Simulation summary

When Pt substituting for Sb (site 3 of 3) in SbTe (P-3m1) (1 in 18) is calculated with HSE06+D3(BJ) (remark: doubtful: it includes the strain energy of another functional's geometry), the substitution energy E_sub is 0.2 eV.

We ran PBEsol on a gold dopant on a palladium site (Au_Pd) (next to 4 Ag, 2 Nb and 6 Pd) in intermetallic NbPd₅Ag₂ (I4/mmm, tetragonal) (1/20 substitution) (remark: doubtful: it relaxed to a cell whose proportions differ from the given one's by over 8%) and found that its substitution energy E_sub is 0.2 eV.

We ran optB88-vdW on a lanthanum dopant on a hafnium site (La_Hf) (site 2 of 2) in Hf₂TaSnS₈ (hafnium tantalum tin sulfide) (P3m1, trigonal) (1/8 substitution) (remark: doubtful: it includes the strain energy of another functional's geometry) and found that its substitution energy E_sub is 1.8 eV.

When an indium dopant on a cadmium site (In_Cd) in Rb₂SrCdAs₂ (rubidium strontium cadmium arsenide) (P4̄m2, tetragonal) (1/4 substitution) is calculated with HSE06 (remark: doubtful: it includes the strain energy of another functional's geometry), the substitution energy E_sub is 0.5 eV.

We ran LDA on a gold dopant on a copper site (Au_Cu) in intermetallic MgCuIn₄ (I4/mcm, tetragonal) (1/4 substitution) (remark: doubtful: it includes the strain energy of another functional's geometry) and found that its substitution energy E_sub is -0.9 eV.

When O substituting for N in Y2PtN2 (I4/mmm) (1 in 10) is calculated with MACE-MPA-0 (machine-learned potential), the substitution energy E_sub is -2.9 eV.

We ran r²SCAN on a chlorine dopant on an oxygen site (Cl_O) in La₅Si₃O (P6₃/mcm, hexagonal) (1/4 substitution) (remark: doubtful) and found that its substitution energy E_sub is 2.3 eV.

We ran HSE06 on an indium dopant on a titanium site (In_Ti) in γ-titanium monoaluminide (P4/mmm, tetragonal) (1/16 substitution) (remark: doubtful: it includes the strain energy of another functional's geometry) and found that its substitution energy E_sub is 1.0 eV.

We ran optB86b-vdW on S substituting for Se in Ge3SeTe2 (P3m1) (1 in 4) (remark: doubtful: it includes the strain energy of another functional's geometry) and found that its substitution energy E_sub is -0.1 eV.

When a hafnium dopant on a scandium site (Hf_Sc) in intermetallic ScZrRuIn (P4mm, tetragonal) (1/8 substitution) is calculated with optB88-vdW (remark: doubtful: it includes the strain energy of another functional's geometry), the substitution energy E_sub is 0.5 eV.

When a carbon dopant on a nitrogen site (C_N) in α-trilithium nitride (1/8 substitution) is calculated with WC (remark: doubtful: it includes the strain energy of another functional's geometry), the substitution energy E_sub is 3.9 eV.

We ran r²SCAN on Sr substituting for Ca in BaCaTe4 (P4/nbm) (1 in 8) and found that its substitution energy E_sub is -0.3 eV.

When a tin dopant on a phosphorus site (Sn_P) (site 2 of 4) in SrP₃ (strontium phosphide) (C2/m, monoclinic) (1/24 substitution) is calculated with PBEsol (remark: doubtful), the substitution energy E_sub is 0.7 eV.

We ran PBEsol on Hg substituting for In in Sr2Cu3InGe4 (P-4m2) (1 in 4) and found that its substitution energy E_sub is 0.2 eV.

When a copper dopant on a magnesium site (Cu_Mg) in intermetallic BaCaMg (I4mm, tetragonal) (1/9 substitution) is calculated with PET-OMat-S (machine-learned potential), the substitution energy E_sub is 0.3 eV.

We ran PBEsol on Co substituting for Ni (5-fold site) in La2PtNi3As4 (C222) (1 in 9) and found that its substitution energy E_sub is 0.1 eV.

We ran HSE06+D3(BJ) on a gallium dopant on a tantalum site (Ga_Ta) in 1T-tantalum(IV) sulfide (P3̄m1, trigonal) (1/9 substitution) and found that its substitution energy E_sub is 2.1 eV.

We ran HSE06+D3(BJ) on an arsenic dopant on a selenium site (As_Se) (6-fold site) in Sb₂SeTe₂ (P1̄, triclinic) (1/6 substitution) (remark: doubtful: it includes the strain energy of another functional's geometry) and found that its substitution energy E_sub is 1.0 eV.

When a cadmium dopant on a gallium site (Cd_Ga) (site 1 of 2) in intermetallic Ag₂Ga₃Al₆ (R3̄m, rhombohedral) (1/12 substitution) is calculated with SG4 (remark: doubtful: it includes the strain energy of another functional's geometry), the substitution energy E_sub is 0.4 eV.

We ran r²SCAN on a platinum dopant on a palladium site (Pt_Pd) (next to 2 Cu, 3 In and 7 Pd) in intermetallic Pd₄CuIn (C2/m, monoclinic) (1/24 substitution) and found that its substitution energy E_sub is 0.1 eV.

We ran HSE06 on a scandium dopant on a titanium site (Sc_Ti) (next to 3 In, 8 Pd and 3 Ti) in intermetallic Ti₂Pd₃In (P3̄m1, trigonal) (1/12 substitution) and found that its substitution energy E_sub is -1.1 eV.

When a germanium dopant on a gallium site (Ge_Ga) (site 1 of 3) in In₃Ga₃As₂Sb₄ (Pmm2, orthorhombic) (1/6 substitution) is calculated with PBEsol+D3(BJ) (remark: doubtful: it includes the strain energy of another functional's geometry), the substitution energy E_sub is 0.8 eV.

We ran PBEsol on a carbon dopant on a nitrogen site (C_N) (next to 6 Nb) in HfTa₂Nb₃N₆ (hafnium tantalum niobium nitride) (P6̄m2, hexagonal) (1/24 substitution) and found that its substitution energy E_sub is 1.2 eV.

We ran HSE06 on Sc substituting for Ti in MgTiCu4In2 (P4/mmm) (1 in 4) (remark: doubtful: it includes the strain energy of another functional's geometry) and found that its substitution energy E_sub is -0.8 eV.

When a vanadium dopant on a manganese site in Mn₂Rh₃Sb (manganese rhodium antimonide) (P3̄m1, trigonal) (1/12 substitution) is calculated with r²SCAN (remark: doubtful: it includes the strain energy of another functional's geometry), the substitution energy E_sub is 0.8 eV.

When Zr substituting for Fe (next to 8 Fe) in D03 Fe3Ga (Fm-3m) (1 in 24) is calculated with r²SCAN+rVV10 (remark: doubtful: it includes the strain energy of another functional's geometry), the substitution energy E_sub is 0.6 eV.

When a lead dopant on an aluminum site (Pb_Al) in SrAl₂P₂ (strontium aluminum phosphide) (P6₃/mmc, hexagonal) (1/12 substitution) is calculated with MACE-MPA-0 (machine-learned potential), the substitution energy E_sub is 1.2 eV.

When an indium dopant on a magnesium site (In_Mg) in intermetallic MgY₃Zn₄ (R3̄m, rhombohedral) (1/4 substitution) is calculated with vdW-DF3-opt2 (remark: doubtful: it includes the strain energy of another functional's geometry), the substitution energy E_sub is -0.1 eV.

When a silicon dopant on an antimony site (Si_Sb) (site 5 of 6) in ordered In₀.₅Ga₀.₅Sb (Pm, monoclinic) (1/12 substitution) is calculated with r²SCAN, the substitution energy E_sub is 1.0 eV.

We ran PBEsol on a tantalum dopant on a zirconium site (Ta_Zr) in ZrNi₂Si₂ (zirconium nickel silicide) (I4/mmm, tetragonal) (1/5 substitution) and found that its substitution energy E_sub is 1.7 eV.

We ran r²SCAN on a silicon dopant on a nitrogen site (Si_N) (next to 2 Ga and 2 In) in ordered In₀.₂Ga₀.₈N (Imm2, orthorhombic) (1/15 substitution) and found that its substitution energy E_sub is 4.7 eV.

When an iodine dopant on a selenium site (I_Se) (site 1 of 2) in TaSe₂ (tantalum(IV) selenide) (Cm, monoclinic) (1/24 substitution) is calculated with N12 (remark: doubtful: it includes the strain energy of another functional's geometry), the substitution energy E_sub is 0.4 eV.